DFT results

r2SCAN gives cubic Laves phase HfZn<sub>2</sub> a volume-normalised absorption cross-section of a small spherical particle in water over 400–700 nm of 21 μm²/μm³ and a volume-normalised absorption cross-section of a small spherical particle in water over 700–1350 nm of 4.8 μm²/μm³.

r2SCAN+rVV10 gives AuGaTe4 (C2/m) an electron occupation of the 5d subshell per gold atom of 9.5, an Au 5d-band center vs. E<sub>F</sub> (occupied states) of -4.97 eV, an electron occupation of the 4s subshell per gallium atom of 1.2, a Ga 4s-band center vs. E<sub>F</sub> (occupied states) of -6.74 eV, an electron occupation of the 4p subshell per gallium atom of 2.0 and an electron occupation of the 5s subshell per tellurium atom of 1.8.

r2SCAN predicts that Hf<sub>6</sub>Rh<sub>5</sub>Ir (Immm) has a mean Bader charge on hafnium atoms of 1.64 e, a mean Bader charge on rhodium atoms of -1.54 e and a mean Bader charge on iridium atoms of -2.14 e.

r2SCAN+U shifted to the HSE06 gap predicts that monoclinic Ca2MoO6Ti (No. 14) has a n(589 nm) at 40° from the a axis of 2.34, a refractive index at 589 nm for light polarized nearly perpendicular to the ab plane of 2.46 and a n(589 nm) at 40° from the b axis of 2.77.

r2SCAN predicts that Sr<sub>5</sub>Si<sub>6</sub> (Cmmm) has a C<sub>44</sub> of 33.0 GPa, a C<sub>55</sub> of 48.2 GPa and a C<sub>66</sub> of 29.9 GPa.

r2SCAN shifted to the HSE06 gap predicts that BeCdSn<sub>2</sub>P<sub>4</sub> (I-4) has a n<sub>∞</sub> of 3.13, a high-frequency relative permittivity of 9.78, a refractive index at 589 nm of 3.64, a long-wavelength birefringence of 0.015, a birefringence Δn at 589 nm of 0.043 and a threshold energy for direct absorption of 1 per micrometer of 1.67 eV.

r2SCAN gives NiIr<sub>3</sub> (C2/m) a total magnetic moment per atom of 0.25 μ_B/atom.

r2SCAN predicts that NbFeB (Pnma) has a total magnetic moment per atom of 0.65 μ_B/atom.